| Compound | Space group | System | Functional | Remark | Valence band maximum below the vacuum level [eV] |
|---|---|---|---|---|---|
| trigonal CdCrSTe(11$\bar{2}$0) slab | P3m1 | 7.6 Å thick film | PBE | - | 4.60 |
| MoSeS | - | nanosheet | HSE06@PBE | doubtful | 5.81 |
| cubic LiH(110) slab | Fm$\bar{3}$m | 8.5 Å thick film | r2SCAN | - | 4.64 |
| monoclinic SnSSe | P2$_1$/m | nanosheet, number of layers: 2 | HSE06+D3(BJ) | - | 6.57 |
| AsSbSe2Te | R3m | sheet, 2 layers | r2SCAN+D3(BJ) | doubtful | 5.36 |
| Pb5Se3Te2 | C2/m | (100) surface, 6.4 Å film | LDA | - | 4.89 |
| chalcopyrite AgGaS2 | I-42d | (110) surface, 8.2 Å film | PBE0@PBE | - | 7.20 |
| GaAlSb2 | R3m | (11-20) surface, 13.2 Å film | PBE | - | 4.65 |
| beta-Ga2O3 | C2/m | (100) surface, 6.0 Å film | HSE06@PBE | - | 8.41 |
| tetragonal GeO$_2$(001) slab | I4$_1$/amd | 13.7 Å thick film | r2SCAN | - | 6.90 |
| Ga2PSb | P3m1 | (11-20) surface, 6.1 Å film | LDA | - | 5.17 |
| rhombohedral CdCl$_2$ | R$\bar{3}$m | nanosheet, number of layers: 3 | LAK | - | 8.49 |